{"compound": "tetragonal FePb4", "space_group": "P4/mcc", "method": "DFT-LDA", "remark": "doubtful", "density of states within about 0.4 eV of the Fermi energy [states/eV per atom]": 0.725}
{"compound": "orthorhombic Ir4AgCu", "space_group": "Amm2", "system": "under uniaxial strain of +1.2% in the [010] direction", "method": "r2SCAN meta-GGA", "unit-cell edge length a [Å]": 4.472, "length of lattice vector b [Å]": 8.142, "unit-cell edge length c [Å]": 4.740, "D_calc [g/cm3]": 18.09, "mean NN distance [Å]": 2.637, "shortest bond length from Ag to its first coordination sphere [Å]": 2.687}
{"compound": "BeHg3S4", "space_group": "P-43m", "method": "HSE06 hybrid DFT", "D_calc [g/cm3]": 6.843, "mean NN distance [Å]": 2.299, "unit-cell edge length a [Å]": 5.639, "avg. NN distance at the Be site (4 neighbors) [Å]": 2.145}
{"compound": "tetragonal Ti3TaRu3Co", "space_group": "P4mm", "method": "r2SCAN meta-GGA", "density of states within about 0.2 eV of the Fermi energy [states/eV per atom]": 0.361, "degree of spin polarisation around EF [%]": 32.35, "largest single-site spin moment (m_max) [μB]": 1.648, "atomic orbital magnetic moment (most magnetic element) [μB]": 0.072}